DFT results

(111)-oriented Si slab terminated with one H per top atom and then given 0.9 Cl-for-H substitutions per nm², recoil ejection of Cl from the surface, single trajectory, topmost Cl bonded to 1 surface Si atom and given 4.894 eV of kinetic energy along the outward normal, 1.15 nm² supercell, T = 0 K; r²SCAN molecular dynamics; net potential-energy increase ΔE_p after 10.29 fs 0.92 eV; net potential-energy increase ΔE_p after 22.83 fs 2.10 eV; net potential-energy increase ΔE_p after 38.23 fs 3.06 eV; net potential-energy increase ΔE_p after 55.83 fs 3.72 eV; net potential-energy increase ΔE_p after 80.03 fs 4.04 eV